First-principles data

Q: What does harmonic transition-state theory on RPBE//rev-vdW-DF2 give for the reaction Zr(N(CH3)2)2(Cp)* → Zr(N(CH3)2)(Cp)* + N(CH3)2* on Al-terminated D023-ZrAl3(110)?
A: The log10 of the forward rate constant in s⁻¹ (200 °C) is 7.1, the log10 of the forward rate constant in s⁻¹ (300 °C) is 8.3, the log10 of the forward rate constant in s⁻¹ (400 °C) is 9.1 and the log10 of the backward rate constant in s⁻¹ (300 °C, per site at unit coverages) is -1.6.

Q: What does r2SCAN+rVV10 give for the band of the skeletal bend at C bonded to three C and Ru (mixed with the C-C stretch of CH2 bonded to two C; antisymmetric Ru-C stretch of CH bonded to two C and Ru; the lower in wavenumber of 2 such; one mode per cell) at the reacting site after the step N-H* + Ru(EtCp)(dmpd) → N-Ru(EtCp)* + Hdmpd (dmpd = 2,4-dimethylpentadienyl) on β-Si3N4(0001) covered with NH2 (6.0 nm⁻²) and NH (6.0 nm⁻²) (lateral cell size 1.5 nm²) (remark: the product may have lower forms)?
A: The share of the named motion in the band is 24 %.

Task: estimate the harmonic transition-state theory on rev-vdW-DF2 result for the reaction CoCp(CO)2* → Co(cyclo[CCHCHCHCH])(CO)2* + H* on Si-terminated CoSi2(111) precovered with 8.1 Cl per nm² (simulation cell of 1.49 nm² in the surface plane) (remark: this method missed its lab check on clean surfaces' barriers; the surface itself rearranges; the layer rearranges into a higher form than its reference, and a lower one may exist; may be too fast, as any rise to the separated fragments isn't counted).
Answer: log10 of the forward rate constant in s⁻¹ (200 °C) -12.8, log10 of the forward rate constant in s⁻¹ (300 °C) -8.6, log10 of the forward rate constant in s⁻¹ (400 °C) -5.6 and log10 of the reaction probability per collision from the gas (300 °C, if the layer doesn't block it) -21.6

Q: What does rev-vdW-DF2 give for Mg_Si at the coincidence-site-lattice interface between Si-terminated CoSi2(111) and bilayer graphene (one solute atom per 1.10 nm², matched at 3:7 surface cells, rotated by 10.9°, graphene strained by 0.1% and 0.1%) (remark: the same calculation in r2SCAN missed its lab check; an idealized interface, with no sites tried inside the graphene)?
A: The Rice-Wang change in the work of separation per solute atom (negative if embrittling) (solute on the CoSi2 fracture surface) is 0.12 eV.

Task: estimate the optB88-vdW//rev-vdW-DF2 result for the reaction SiH3N(CH3)2* → N(CH3)2* + SiH3* on Ni/Si-terminated NiSi(111) precovered with 1.9 acac per nm² (1.54 nm² cell, acac: acetylacetonate) (remark: the same calculation in rev-vdW-DF2 missed its lab check on clean surfaces' barriers; no saddle, and the path may rise further).
Answer: energy of the proposed path's top relative to the gas-phase reactant -0.15 eV

Task: estimate the rev-vdW-DF2 result for Al(CH3)2(ads) on Al3Ti(110) (Al-term., 8.6 CH3/nm² preadsorbed) (simulation cell of 1.4 nm² in the surface plane) (remark: the layer rearranges into a lower form than its reference; an adsorbed state may be short-lived; the layer is metastable).
Answer: shortest bond from adsorbate Al to surface Al 2.92 Å, shortest bond from adsorbate Al to surface Ti 2.95 Å, longest Al-C bond length within the adsorbate 2.01 Å and longest C-H bond length within the adsorbate 1.10 Å

Task: estimate the r²SCAN result for Y on Ge's site next to interstitial H in α-quartz GeO2 [P3121] (charge 0, C1 symmetry, local vibrational mode: the 3rd highest of 4, mostly of atoms other than the defect's H, in a phonon gap) (remark: its lab check passed, but had no case like this).
Answer: harmonic wavenumber 672 cm-1, harmonic wavenumber (72-site cell, one k-point) 681 cm-1, harmonic wavenumber (D in place of the defect's H) 650 cm-1 and harmonic wavenumber (¹⁸O in place of ¹⁶O at an O 0.98 Å from the defect's H) 645 cm-1

Task: estimate the RPBE//r2SCAN+rVV10 result for the reaction Ge2H6(g) + Cl* → GeH3* + GeH3Cl(g) (exchange with a surface group; the two bonds swap partners) at a surface Sn atom next to Ge on chlorine-covered germanium (001) 2×1 surface (2.56 nm² slab cell) (remark: not checked against measurements; other bonds change too).
Answer: reaction energy (from the separated reactants to the separated products) -0.22 eV, reaction energy (from the separated reactants to the adsorbed products, before desorption) 0.69 eV and desorption energy of the gaseous product -0.91 eV

Task: estimate the rev-vdW-DF2 on r2SCAN+rVV10 geometries result for one CO2 molecule in non-crystalline GeSe2 (at the bottleneck of one simulation cell, centered 2.13 Å from the nearest atom of the unperturbed glass, shortest guest–host contact O···Se 2.97 Å) (remark: not checked against measurements; a learned potential made the glass).
Answer: barrier to permeation (highest point of the easiest path through the glass, relative to the free gas) 0.40 eV and barrier to diffusion (highest point of the easiest path through the glass, relative to the lowest site) 0.84 eV

Q: What does RPBE//rev-vdW-DF2 give for CH3CH(CH3)OH(ads) → CH3CH(CH3)O(ads) + H(ads) on MeCp-covered Rh(111) (1.9 MeCp/nm²) (simulation cell of 1.57 nm² in the surface plane) (remark: any barrier to entering the layer is left out)?
A: The energy of the transition state relative to the gas-phase reactant is 1.08 eV.

Task: estimate the LC-ωPBE-D3(BJ)/SMD//B3LYP-D4 result for the aqueous etch step in which HF2⁻ breaks the Si-O bond of the Ti-silicate cluster Si(OH)3-OTi(OH)3 (with 3 extra explicit water molecules and 1 M etchant, via an associative route) (remark: this method missed its lab check; the metal has fewer neighbors than in many solids, so may react far more easily than its film; the metal may hold too few waters; forms with a further bridge, which can be much lower, were left out).
Answer: Gibbs energy barrier at 25 °C (largest rise from the reactants or any minimum reached first) 39.0 kJ/mol and log10 of the Eyring rate per bond in s⁻¹ (25 °C, 1 mol/L of etchant) 6.0

Q: What does r²SCAN give for a Zn atom (bonded to 4 O at 1.92 to 2.07 Å) (the higher in coupling of 2 such) in amorphous In-Zn oxide (In:Zn = 1:2) (defect-free, quenched sample 4) (remark: such values missed their lab check; a learned potential made the glass; the sign means little, as η is near 1)?
A: The quadrupole coupling C_Q of ⁶⁷Zn is 22.0 MHz and the field-gradient asymmetry η is 0.94.

Task: estimate the rev-vdW-DF2 result for the band of the skeletal bend at N bonded to two C and two Ru (the higher in wavenumber of 2 such; one mode per cell) at the reacting site after the step SiMe3(NMe2) → SiMe3* + NMe2* on Ru(0001), with a quarter layer of O in hcp hollows (2×2) (1.0 nm² cell) (remark: such values missed their lab check in r2SCAN+rVV10; the product may have lower forms).
Answer: harmonic wavenumber 530 cm-1

Q: What does r2SCAN ΔSCF on r2SCAN+rVV10 geometries give for a C atom (bonded to 3 H and N; C-N 1.45 Å) of intact adsorbed Ti(NMe2)4 on pristine (-111) facet of m-ZrO2 (adsorption density 0.75 nm⁻²) (remark: its lab check passed, but had no case like this)?
A: The core-level C 1s binding energy (from the vacuum level of the adsorbate-free surface, calibrated to one measured line) is 290.65 eV.

Task: estimate the LAK on r2SCAN geometries result for a Zn atom (neighbours O at 1.91, 2.00 and 2.09 Å; nearest metal Zn at 2.61 Å; 2.27 Å from the defect) at an O vacancy holding one H (charge 0; as H on metal; the missing O was bonded to 1 Ga and 3 Zn; nearest metals Ga at 2.0 Å, Zn at 2.0 Å, Zn at 2.3 Å, Zn at 2.4 Å and Ga at 3.6 Å) in amorphous Ga-Zn mixed oxide with a molar Ga-to-Zn ratio of 1:2 (remark: a learned potential made the glass; this form is never the stable one in HSE06).
Answer: net s spin on the atom (in its PAW sphere) 0.071 electrons, net p spin on the atom (in its PAW sphere) 0.068 electrons and net d spin on the atom (in its PAW sphere) 0.008 electrons

Q: What does r2SCAN+rVV10 give for an O atom (bonded to O, and to Ga of the surface) of intact adsorbed O2 on bare GaN(10-10) (coverage 1.01 per nm²)?
A: The bond length O-O is 1.48 Å, the bond length O-Ga (to the surface) is 1.86 Å and the height above the adsorbate-free surface's top heavy atom is 1.7 Å.

Q: What does GGA-PBEsol give for the band of the symmetric Co-O stretch of O bonded to two Co and Mo (one mode per cell) at the reacting site after the step MoO2Cl2 → MoO2Cl* + Cl* on bare Co(0001) (0.8 nm² cell) (remark: not checked against measurements; the product may have lower forms)?
A: The infrared intensity (per cell, field normal to the surface) is 0.4 km/mol.

Task: estimate the harmonic transition-state theory on RPBE//rev-vdW-DF2 result for the surface reaction H2O(ads) + O(ads) → 2 OH(ads) on Al-terminated Ni2Al3(10-11).
Answer: log10 of the forward rate constant in s⁻¹ (200 °C, per site at unit coverages) 10.0, log10 of the forward rate constant in s⁻¹ (300 °C, per site at unit coverages) 10.3, log10 of the forward rate constant in s⁻¹ (400 °C, per site at unit coverages) 10.5 and log10 of the backward rate constant in s⁻¹ (300 °C, per site at unit coverages) 3.5

Task: estimate the HSE06 on r2SCAN geometries result for an O atom (bonded to 3 In and 1 Zn at 1.94 to 2.27 Å) in amorphous In-Zn mixed oxide with a molar In-to-Zn ratio of 5:1 (pristine, quenched model 7) (remark: such values missed their lab check; a learned potential made the glass).
Answer: quadrupole coupling C_Q of ¹⁷O -3.11 MHz

Q: What does r2SCAN+rVV10 give for Re_2 cluster on the clean ZrN(100) surface (lowest-energy 2D structure, lying flat)?
A: The shortest Re-Re distance within the cluster is 2.37 Å, the shortest distance to a surface N atom is 1.99 Å, the net Bader charge on the cluster is -0.97 e, the net Hirshfeld spin moment on the cluster is 2.8 μB and the adhesion energy against the free cluster frozen in this shape (positive if bound) is 7.61 eV.

Task: estimate the r2SCAN+rVV10 with HSE06 band edges result for Ge_Sb in GaAlSb2 [P-4m2] (ordered alloy, elemental reference states for all atomic chemical potentials) (remark: not checked against measurements).
Answer: formation energy with Fermi level in mid gap 0.57 eV and most stable charge with Fermi level in mid gap -1 e

Q: What does r2SCAN+rVV10 give for the band of the bend of OH bonded to two Hf (the 2nd highest in wavenumber of 3 such; 4 modes per cell) on hydroxyl-covered monoclinic HfO2(001) with 7.6 bridged OH groups per nm² (lateral cell size 1.1 nm²) (remark: not checked against measurements)?
A: The infrared intensity (per cell, field normal to the surface) is 90 km/mol.

Q: What does optB86b-vdW on r2SCAN geometries give for Nb migration by the interstitial mechanism in VN [P-6m2] (remark: not checked against measurements)?
A: The migration barrier (within the (001) plane) is 3.02 eV, the upper bound on the migration barrier (in all three dimensions) is 3.28 eV, the solution energy at the highest saddle (against bulk Nb) is 12.63 eV, the energy of the true interstitial above the lowest form, where it takes a host atom's site is 2.48 eV and the migration barrier as a true interstitial, never resting on a host atom's site is 2.29 eV.

Task: estimate the r2SCAN+rVV10 result for the etch step F2(g) → F (on a further Ge) + F (on the site's neighbour Ge and the site's own Ge), with the surface's Ge-Ge (the named bond) parted (the first reaction of F2 near the Ge-Ge back bond of (*Ge)2GeF2; once the site has reacted with 1 HF) on Ge(111), with one H on each top Ge atom (1.25 nm² cell).
Answer: zero-point correction to the adsorption energy before reaction 0.01 eV and zero-point correction to the reaction energy (from the separated reactants to the product) 0.05 eV